Computed values

| Formula | Symmetry | Functional | Result |
|---|---|---|---|
| KV3O6(SeO3)(TeO3) | P63, no. 173 | r²SCAN, for one domain at 0 K | size of the longitudinal piezoelectric coefficient d along c 0.5 pC/N |
| CaAu | Cmcm, no. 63 | DFT (r2SCAN) | density 7.81 g/cm³; energy above competing phases -43 meV/atom; cohesive energy 3.60 eV/atom; states at Fermi level 0.63 per eV per atom |
| NaCoSe2 | P-3m1, no. 164 | DFT (r2SCAN) | density 5.30 g/cm³; energy above competing phases -8 meV/atom; cohesive energy 3.42 eV/atom |
| Sr2Ge2SeS3 | P21, no. 4 | r²SCAN+rVV10 | density 4.25 g/cm³; cohesive energy 4.39 eV/atom |